Calculated properties

We ran PBE+D4 on a (11-20)-oriented surface of GaBP2 (P3m1, trigonal) (7.0-Å-thick slab) (remark: doubtful: it includes the strain energy of another functional's geometry) and found that its γ_surf is 0.79 J/m^2.

We ran DFT-LDA on a (001)-oriented surface of RbF (rubidium fluoride) (Fm-3m, cubic) (10.9-Å-thick slab) and found that its mean distance to the closest neighbouring atom is 2.694 Å, its z_max − z_min of the slab's atomic positions is 8.207 Å and its shortest interatomic contact is 2.689 Å.

When Ag substituting for Mg in MgHfB4 (Pmmm) (1 in 4) is calculated with r²SCAN, the ΔE_sub is 2.48 eV.

When the (100) surface of BaSrZr2O6 (I-42m) (8.8 Å film) is calculated with GGA-PBE, the mean distance to the closest neighbouring atom is 2.149 Å, the z_max − z_min of the slab's atomic positions is 7.885 Å and the shortest interatomic contact is 1.930 Å.

When a (100)-oriented surface of CsNa2BO3 (Pmmn, orthorhombic) (8.8-Å-thick slab) is calculated with HSE06@PBE, the theoretical minimum direct band gap is 3.417 eV.

We ran DFT-LDA on NbWS2Se2 (Pm, monoclinic) and found that its D(E) averaged from about 0.4 eV below to about 0.4 eV above EF is 0.487 states/eV per atom.

When Cu substituting for Hf in HfO2 (P42/nmc) (1 in 8) is calculated with GGA-PBEsol, the net spin magnetisation per cell is 3.001 Bohr magnetons and the maximum local spin moment is 0.968 Bohr magnetons.

We ran r²SCAN on Fe_Ga (site 1 of 3) in Ga5AlN6 (R3, rhombohedral) (Fe doping level: 10%) and found that its lattice parameter a is 5.504 Å, its unit cell dimension c is 15.49 Å, its mean distance between the dopant and its 4 nearest neighbours is 1.972 Å and its volume change per atom is 0.281 %.

We ran r2SCAN+SOC on Pt substituting for Ni in D019 ZrNi3 (P63/mmc) (1 in 18) and found that its D(E) averaged from about 0.4 eV below to about 0.4 eV above EF is 0.344 states/eV per atom.

We ran GGA-PBE on P_Si (site 3 of 5) in Si5C4Ge (Cm, monoclinic) (substituted fraction x = 1/15) (remark: doubtful: it includes the strain energy of another functional's geometry) and found that its ΔE_sub is 1.48 eV.

When a sheet of TiSSe (R3m) (2 layers) is calculated with DFT-LDA (remark: doubtful: the smearing may have much effect on the result), the theoretical bandgap is 0.23 eV.

When a sheet of orthorhombic GeS (Pnma) (4 layers) is calculated with rev-vdW-DF2, the mean distance to the closest neighbouring atom is 2.443 Å, the distance between the outermost atomic planes is 18.40 Å and the average interlayer spacing is 5.259 Å.

When TlGaTe2 (thallium gallium telluride) (I4/mcm, tetragonal) is calculated with GGA-PBEsol, the E_f is -0.33 eV per atom.

When a (110)-oriented surface of RbKCl2 (P4/mmm, tetragonal) (9.4-Å-thick slab) is calculated with HSEsol, the electron affinity (EA) is 0.96 eV.

We ran optB88-vdW on a (110)-oriented surface of sphalerite-type cadmium selenide (11.0-Å-thick slab) and found that its theoretical minimum direct band gap is 1.100 eV. In the lab, bulk CdSe (sphalerite, F-43m) shows a band gap of 1.7 eV (300 K, direct).

We ran GGA-PBE on Hf2CN (P-3m1) and found that its D(E) averaged from about 0.2 eV below to about 0.2 eV above EF is 0.287 states/eV per atom and its mean magnitude of the group velocity on the Fermi surface is 5.554 10⁵ m/s.

When Sb_Te in Hf2SSe2Te (P3m1, trigonal) (substituted fraction x = 1/4) is calculated with r2SCAN+D3(BJ), the ΔE_sub is 1.49 eV.

When a film, in (001) orientation, of Cd (cadmium metal) (~11 Å thick, outermost Cd replaced by Mn) is calculated with optB86b-vdW, the theoretical bandgap is 0.00 eV.

When a (001)-oriented surface of monoclinic Bi2Pd (16.8-Å-thick slab) is calculated with GGA-PBE, the mean distance to the closest neighbouring atom is 2.851 Å, the z_max − z_min of the slab's atomic positions is 14.48 Å and the shortest interatomic contact is 2.813 Å.

We ran GGA-PBEsol on Fe2CoMn2 (I4mm, tetragonal) and found that its lattice parameter a is 2.773 Å and its unit cell dimension c is 14.19 Å.

We ran rVV10 on a neutral Se vacancy (site 2 of 4) in GeSb2Se4 (R3m) (28-atom cell, from the pure elements) and found that its ΔEf is 1.53 eV.

We ran r²SCAN on the (100) surface of Hf4ZrC5 (C2/m) (9.4 Å film) and found that its vacuum work function is 3.80 eV.

We ran PW91 on Ge2TeSe (Pm) and found that its theoretical bandgap is 0.20 eV.

When T2-MgAl2C2 is calculated with r2SCAN+D3(BJ), the theoretical widest band gap in the vicinity of the Fermi level is 2.125 eV and the theoretical energy gap between occupied and unoccupied states is 2.125 eV.

When BaSrZrTiO6 (Pm, monoclinic) is calculated with rigid-ion Morse (force field) (remark: doubtful), the shear modulus (VRH average) is 95.38 GPa, the aggregate Young's modulus Y (VRH) is 241.5 GPa, the max. Γ phonon freq. (computed cell) is 900.9 1/cm, the ν (Hill average) is 0.266, the longitudinal sound speed in the polycrystalline material is 7.269 km/s and the transverse acoustic velocity vT in polycrystalline form is 4.104 km/s.

When a (111)-oriented surface of Sn (tin) (Fm-3m, cubic) (13.7-Å-thick slab) is calculated with GGA-PBE, the vacuum work function is 3.85 eV. As measured, Sn (β (white tin), I41/amd) has a work function of 4.3 eV (photoelectric).

We ran LAK on BaReO3 (Pm-3m, cubic) (remark: doubtful) and found that its D(E) averaged from about 0.4 eV below to about 0.4 eV above EF is 0.567 states/eV per atom.

When a (110)-oriented surface of Ti2CN (P4/mmm, tetragonal) (4.3-Å-thick slab) is calculated with SevenNet-0 (machine-learned potential), the γ_surf is 1.64 J/m^2.

When a (0001)-oriented surface of Cu2ZrP2 (P-3m1, trigonal) (12.2-Å-thick slab) is calculated with PET-OMAD-S (machine-learned potential), the γ_surf is 0.80 J/m^2.

When a (11-20)-oriented surface of In2AlAs2Sb (P3m1, trigonal) (6.5-Å-thick slab) is calculated with PET-OMAD-S (machine-learned potential), the γ_surf is 0.50 J/m^2.

When a (110)-oriented surface of zincblende gallium bismuthide (13.4-Å-thick slab) is calculated with GGA-PBEsol, the vacuum work function is 4.12 eV.

When Ge_Ga in GaSb (gallium antimonide) (P3m1, trigonal) (substituted fraction x = 1/18) is calculated with r²SCAN, the lattice parameter a is 4.350 Å, the unit cell dimension c is 7.117 Å, the mean distance between the dopant and its 4 nearest neighbours is 2.705 Å and the volume change per atom is 1.084 %.